Calculated properties

Q: What does PBEsol ΔSCF on r2SCAN geometries give for the V_Ga-S_O associate in monoclinic Ga2O3 (charge -3, on the Ga site with 4 O at 1.84 to 1.87 Å, the Ga site with 4 O at 1.84 to 1.87 Å, the Ga site with 4 O at 1.84 to 1.87 Å and the O site with 3 Ga at 1.84 to 1.94 Å, atom: S with 2 Ga at 2.23 Å and 1 O at 2.88 Å, part of the defect) (remark: such values missed their lab check, which had only other elements)?
A: The S 2p BE shift referenced to the sulfur-on-oxygen defect with charge 0 is -1.90 eV.

Q: What does RPBE give for a single indium atom on the TiN(111) surface capped by a full NH monolayer at the lattice sites of the next nitrogen layer (unreacted with the surface) (remark: the same calculation in r2SCAN+rVV10 missed its lab check; an idealized termination)?
A: The atomic binding energy to the surface, referenced to the atom in vacuum (positive if bound) is 1.17 eV.

Q: What does r2SCAN on HSE06 geometries give for the Fe_Ga-As_N associate in GaN (gallium nitride) (charge +1, spin 2, about C3v symmetry, nucleus: Ga with 4 N at 1.94 to 1.95 Å, 3.25 Å from the atom with the most spin, mean of 6 alike) (remark: may be spin-contaminated; the isotropic part lacks core polarization; in a test radical the isotropic part was over 25% off the all-electron value)?
A: The gallium-69 contact hyperfine constant is 12.0 MHz and the axial hyperfine coupling constant b of ⁶⁹Ga (with A∥ = a + 2b) is 1.55 MHz.

Task: estimate the RPBE result for an ordered alloy formed by replacing 1 out of every 16 Ru atoms with W in Ru (P63/mmc, no. 194) (neutral Ru15W cell of symmetry P-6m2, in tension along [0001], other stresses relaxed).
Answer: tensile stress (true) at 14.1% extension 37.7 GPa, tensile stress (true) at 14.4% extension 37.3 GPa and tensile stress (true) at 15% extension 36.8 GPa

Task: estimate the r2SCAN+rVV10//rev-vdW-DF2 result for the reaction CH3F* → CH3* + F* on Al/Ru-terminated RuAl(110) (remark: the same calculation in rev-vdW-DF2 missed its lab check; the saddle is mainly another motion than the bond's breaking; the slab's lower magnetic state isn't used; further bonds break past the saddle).
Answer: E_a from the adsorbed reactant 0.54 eV and TS energy vs. gas-phase reactant 0.16 eV

Q: What does DFT (r2SCAN) give for Ni solute in orthorhombic TiSi (titanium silicide) (Pnma, no. 62) (rich limits set by the pure elements or spontaneous vacancies, ignoring other compounds) (remark: this method missed its lab check)?
A: The equilibrium activation energy Q for diffusion via Ti vacancies in the Ti-rich limit, measured from its lowest-energy site is 9.49 eV and the equilibrium activation energy Q for diffusion via Ti vacancies in the Si-rich limit, measured from its lowest-energy site is 4.66 eV.

Q: What does rev-vdW-DF2 give for an ordered monolayer of the alcohol C10H5F17O (R-OH → RO* + H*, R = 1H,1H,2H,2H-perfluorodecyl, H* on a surface anion) on bare hexagonal La2O3(0001) (3.74 molecules per nm², 2 per cell) (remark: not checked against measurements; includes a rearrangement of the surface)?
A: The per-molecule reaction energy ΔE_r (from the uncoated surface and gaseous reactant, ΔE_r < 0 favorable) is -1.81 eV and the area-normalized reaction energy with respect to the uncoated substrate and the vapor (negative values favorable) is -6.8 eV/nm².

Task: estimate the DFT (r2SCAN) result for F_i in ordered Hf0.5Zr0.5O2 (P-1, no. 2) (an ordered alloy) (remark: the guest may have taken a host atom's site).
Answer: Bader charge of the F atom in charge state +3 -0.79 e and Bader charge of the F atom in charge state +2 -0.79 e

Task: estimate the DFT (r2SCAN) result for B transport along the symmetric Σ13 (510)[001] tilt grain boundary in bcc W (remark: this method missed its lab check).
Answer: interstitial B migration energy along [001] 3.16 eV and interstitial B migration energy along [1-50] 4.58 eV

Q: What does r2SCAN+rVV10 on rescaled r2SCAN geometries give for He_i in hexagonal Ti (P63/mmc, no. 194) (most stable site, He taken from He gas) (remark: not checked against measurements)?
A: The solution energy without ZPE correction is 2.84 eV and the solution energy including r2SCAN zero-point energy is 2.95 eV.

Q: What does optB88-vdW on rev-vdW-DF2 geometries give for an ordered monolayer of the carboxylic acid C11H5F17O2 (R-COOH → RCOO* + ½ H2, R = 1H,1H,2H,2H-perfluorodecyl) on pristine (0001) facet of Re (3.05 molecules per nm², 1 per cell) (remark: this kind of calculation missed its lab check; such changes were mostly too negative; noisy by about 0.05 eV)?
A: The WF shift vs. uncoated substrate is 0.23 eV.

Task: estimate the RPBE//r2SCAN+rVV10 result for the reaction Br* + H* → HBr(g) (recombinative desorption) at two top atoms that face each other across a trough (Ge-Br and Ge-H) on otherwise H-terminated Si(110) (1.25 nm² cell) (remark: not checked against measurements).
Answer: ΔE_rxn (separated products) 1.96 eV

Task: estimate the PBEsol on rescaled r2SCAN geometries result for the V_N–C complex in hexagonal Ta5N6 (tantalum nitride) (P63/mcm, no. 193) (C next to 5 Ta and 1 N, including the vacancy's formation, C taken from CH4 with release of H2, removed N referred to the pure element) (remark: not checked against measurements; the real crystal is probably full of vacancies, unlike this ideal one).
Answer: solution energy without ZPE correction 2.61 eV and solution energy including r2SCAN zero-point energy 2.09 eV

Task: estimate the r2SCAN+rVV10 result for the band of the Si-O stretch of OH bonded to Si (mixed with the motion of the slab's own bonds; the lower in wavenumber of 2 such; one mode per cell) at the reacting site before the step O-H* + (O)2Hf(C5H5)(NMe2)* → (O)3Hf(C5H5)* + HNMe2 (earlier: HfCp(NMe2)3 binds at O-H and loses NMe2 as HNMe2, then the grafted group loses NMe2 as HNMe2 to another O-H) on amorphous SiO2 surface with 4.1 OH groups per nm² (1.5 nm² cell) (remark: such values missed their lab check in r2SCAN+rVV10; one small patch, and a learned potential made the glass).
Answer: harmonic frequency ω 919 1/cm and ν̃_harm with H replaced by ²H 918 1/cm

Task: estimate the PBEsol ΔSCF on r2SCAN+rVV10 geometries result for a Cl atom (bonded to Si, and to Ir of the surface) of intact adsorbed SiMe2Cl2 on pristine iridium (111) substrate (coverage 0.98 per nm²) (remark: not checked against measurements; at best metastable, as a reacted form is lower).
Answer: core-level Cl 2p3/2 binding-energy shift (relative to Cl bonded to Si in gaseous SiMe2Cl2, after adding the adsorbate-free surface's work function) -0.91 eV

Q: What does DFT (r2SCAN) give for vacancy-mediated migration of Os in cubic AuAl2 intermetallic (Fm-3m, no. 225) (on Al's site, paired with a vacancy of Al) (remark: this method missed its lab check)?
A: The Q at fixed vacancy concentration is 0.98 eV.

Q: What does RPBE on rescaled r2SCAN geometries give for an excess sulfur atom in a-W2N (mean over cells, most stable site half filled in equilibrium with ideal triplet S2 gas) (remark: not checked against measurements; a site's energy may be too low, if the glass itself settled; a cell of the glass isn't fully settled; a most stable site has a host atom moved to another place, and a lower one may have been missed; the glass itself settled at a site, which makes this unsure; a learned potential made the glass)?
A: The common logarithm of the gas pressure p (bar) at 25 °C is -32.1, the common logarithm of the gas pressure p (bar) at 100 °C is -23.6 and the common logarithm of the gas pressure p (bar) at 400 °C is -8.5.

Task: estimate the TASK result for a regular Si atom (as a self-trapping site) near the interface of HfO2/SiO2 on Si0.75Ge0.25(001) strained to Si (0.2 Å into the amorphous HfO2 from interface 2, the first interface of SiO2 with HfO2, at a site bonded to 4 O) (remark: one site in one model; shallow levels aren't counted).
Answer: equilibrium defect charge state across the full band gap of Si0.75Ge0.25 0.00 e

Q: What does hybrid DFT (HSE06) give for N_O near the a-Al2O3/a-InGaZnO4 interface (6.6 Å into the amorphous InGaZnO4 from interface 2, at a site bonded to 2 Ga + 1 In + 1 Zn) (remark: one site in one model; a metastable level; the glass itself may hold the carrier; includes a wider rearrangement of the stack; not converged with the cell's size; its depth differs with its charge; this method missed its lab check; includes rebonding)?
A: The vertical charge transition level above the VBM of amorphous InGaZnO4 (charge 0 → +1) is 0.10 eV, the E_relax after vertical transition (0 → +1) is 1.77 eV and the mass-weighted distortion ΔQ (+1/0) is 22.5 amu^½ Å.

Task: estimate the r2SCAN on r2SCAN+rVV10 geometries result for an isolated slab with 5 metal-atom layers built from bulk P42/nmc HfO2 in the (101) orientation (indexed on a 3.6 × 3.6 × 5.2 Å cell, with 2 × (O replaced by NH) on each face per 45 Å² cell) (remark: not checked against measurements; the bare film is only metastable; it may have no barrier to the lower form; only metastable).
Answer: total-energy change per substitution of NH for O on the bare film, with uptake of NH3 and release of H2O (negative when energetically favoured) 0.989 eV

Task: estimate the binary-encounter-Bethe (BEB) theory on G0W0 levels//ωB97X-D3(BJ) result for gaseous GaF2Cl (name: chlorodifluorogallium) (remark: not checked against measurements).
Answer: peak position of the electron-impact ionization cross section 98 eV

Task: estimate the r2SCAN+rVV10 result for the reaction Si-H + HCl → Si-Cl + H2 of one molecule with one Si-H bond in hydrogenated a-Si containing 10 atomic percent hydrogen (represented by H12Si108) (at one 1.5 Å bond picked as typical, with the attacked Si bonded to H at 1.50, Si at 2.33, Si at 2.35 and Si at 2.48 Å, and the leaving H to 1 Si, before the molecule comes) (remark: a learned potential made the glass).
Answer: Bader charge on the attacked Si atom 0.65 e and net Bader charge on the departing H -0.62 e

Task: estimate the HSE06-D3(BJ)//r2SCAN+rVV10 result for the etch step *Zn + *OH + HF(g) + HF(g) → *Zn-F + HF(g) + H2O(g) (HF turning OH into H2O, with a second HF as the proton's relay) on hydroxylated wurtzite ZnO(10-10), with 3.0 terminal OH, 3.0 bridging OH and 3.0 H2O per nm² (1.34 nm² cell) (remark: the saddle covers only a later part of the step).
Answer: calculated band gap of the thin slab at the transition state, including surface states 3.11 eV

Q: What does HSE06+D3(BJ) give for an extra hydrogen atom in an interstitial position near the boundary between SiO2 (amorphous) and MoS2 (monolayer) (0.4 Å into the monolayer MoS2 from interface 1, bonded to 1 O at charge +1, bonded to 1 S at charge -1) (remark: one site in one model)?
A: The net spin polarization N↑ − N↓ in charge state 0 is 1 μ_B, the closest-neighbor bond length of the H atom, to S, charge state 0 is 1.375 Å, the q_IAO(H), charge state 0 is 0.10 e and the maximum Hirshfeld spin moment on a single atom (Mo), charge state 0 is 0.68 μ_B.

Task: estimate the DFT (r2SCAN) result for an O atom (bonded to 1 In, 1 Ga and 1 Zn; 2.82 Å from the defect) at interstitial H (charge -1; as H on metal; nearest metals Zn at 1.7 Å, In at 1.8 Å, Ga at 2.8 Å, Ga at 2.9 Å and Ga at 3.4 Å) in amorphous phase of In-Ga-Zn-O with 1:4:1 cation stoichiometry (remark: such values missed their lab check; a learned potential made the glass; usually not the lowest form at this charge).
Answer: ¹⁷O QCC (C_Q) 3.57 MHz and quadrupolar asymmetry 0.73

Q: What does r2SCAN with a full core hole give for an O atom (neighbours Zn at 1.95 Å (which has 4 O), Zn at 1.95 Å (4 O), Zn at 1.98 Å (4 O), Zn at 2.06 Å (5 O)) in a-GaZnO (Ga:Zn = 1:5) (defect-free, quenched sample 2, 1 eV broadening, energy scale calibrated to ZnO's measured peak) (remark: such values missed their lab check; a learned potential made the glass)?
A: The X-ray absorption onset E_onset at the O K edge (0.25 Mb criterion) is 532.03 eV, the centre of gravity of the oxygen K-edge X-ray absorption spectrum over 528–548 eV is 538.59 eV, the 1st peak energy in O K-XANES (of 3 peaks) is 534.5 eV, the O K-edge XAS peak position (peak 2 of 3) is 537.3 eV and the photon energy at the 3rd of 3 O K-edge absorption maxima is 542.1 eV.

Task: estimate the rev-vdW-DF2 result for the band of the bend of GeH bonded to three Ge (2 modes per cell) beside the reacting site before the step GeH4(g) → GeH3* + H* (at two bonded surface atoms (bare Ge and bare Ge)) on otherwise H-terminated Ge(110) (1.4 nm² cell) (remark: not checked against measurements).
Answer: IR intensity per cell with the field normal to the surface 1.6 km/mol

Task: estimate the ωB97X-D3(BJ) result for gaseous Cr(OAc)3⁻ (quintet, anion of: tris(acetato)chromium).
Answer: zero-point energy 4.174 eV

Task: estimate the LAK on r2SCAN geometries result for an O atom (bonded to 1 In and 2 Ga; to 1 In and 3 Ga without the defect; 2.94 Å from the defect) at an O vacancy holding one H (charge +1; as H on metal; the missing O was bonded to 1 In, 1 Ga and 1 Zn; nearest metals In at 1.7 Å, Zn at 2.1 Å, Ga at 2.4 Å, In at 3.2 Å and In at 3.4 Å) in amorphous phase of In-Ga-Zn-O with 2:3:1 cation stoichiometry (remark: such values missed their lab check; a learned potential made the glass; includes a lasting rearrangement of the glass).
Answer: ¹⁷O QCC (C_Q) 5.05 MHz

Task: estimate the TASK on r2SCAN+rVV10 geometries result for 2H-MoS2 (P63/mmc) with P on 1.56% of the S sites (5.8×10²⁰ cm⁻³) (bulk layered crystal, periodic array of neutral dopants, at the undoped r2SCAN+rVV10 lattice, no spin-orbit coupling) (remark: the same calculation in HSE06 missed its lab check).
Answer: conductivity effective mass of the undoped host with an equal hole concentration in jellium 0.813 m_0 and unscreened Drude plasma frequency of the pure host with equivalent jellium-compensated hole doping 0.989 eV

Task: estimate the r2SCAN on r2SCAN+rVV10 geometries result for an Al atom (bonded to 2 C and Cl, and to N of the surface) of intact adsorbed AlMe2Cl on bare cubic TaN(100), distorted (coverage 0.65 per nm²) (remark: the thin slab distorts; the surface is metastable, as it has a lower form).
Answer: ground-state QTAIM charge of Al 2.33 e, Q_Bader of Al (final state, incl. core-hole charge) 2.41 e and adsorbate's uptake of Bader electrons in response to core ionisation (overstates the charge transfer) 0.49

Q: What does DFT (r2SCAN) give for the O_i-Ti_In associate in c-In2O3 (charge -1, C1 symmetry, local vibrational mode: the highest of 4) (remark: its lab check passed, but had no case like this)?
A: The ν_harm(¹⁸O) − ν_harm(¹⁶O) for isotopic substitution of the defect O is -24.9 1/cm and the isotopic shift in harmonic frequency on substituting ¹⁸O for ¹⁶O at a site 2.44 Å from the defect's O is -6.6 1/cm.